{"formula": "amorphous SiO2 with 4.1 OH/nm²", "case": "reaction O-H* + SiH(NMe2)3 → O-SiH(NMe2)2* + HNMe2 (first ligand exchange), 1.45 nm² cell", "xc": "ωB97M-V//r2SCAN+rVV10", "remark": "not checked against measurements; one patch of a glass that a learned potential made", "energy of adsorption before reaction, with negative values for bound states [eV]": -1.24, "net reaction energy including product desorption, from separated reactants to separated products [eV]": -1.02, "reaction energy at the most stable site found, from separated reactants to separated products [eV]": -1.36, "reaction energy to the adsorbed product state, referenced to the separated reactants, before desorption [eV]": -1.29, "energy of desorption of the gaseous product [eV]": 0.27}
{"formula": "reaction SiH2(OH)(g) + e⁻ → SiH2(g) + OH⁻(g)", "xc": "CCSD(T)//ωB97X-D3(BJ)", "remark": "not checked against measurements", "thermochemical reaction threshold ΔE(0 K) [eV]": 2.44}
{"formula": "the gas-phase reaction HfCl(OMe)3 → HfCl(OMe)2 + OMe", "xc": "a collision-limit estimate on CCSD(T)//PBE0-D3(BJ)", "remark": "not checked against measurements", "log10 of an upper bound on the high-pressure rate constant in s⁻¹ at 200 °C": -36.6, "log10 of an upper bound on the high-pressure rate constant in s⁻¹ at 300 °C": -26.8, "log10 of an upper bound on the high-pressure rate constant in s⁻¹ at 400 °C": -19.9}
{"formula": "reduced-density amorphous InGaZnO4 (ρ = 4.75 g cm⁻³)", "case": "Ga atom (bonded to 4 O at 1.78 to 1.91 Å), defect-free, quenched sample 8", "xc": "HSE06 on r2SCAN geometries", "remark": "such values missed their lab check; a learned potential made the glass", "⁷¹Ga quadrupole coupling C_Q (eQV_zz/h) [MHz]": 28.3}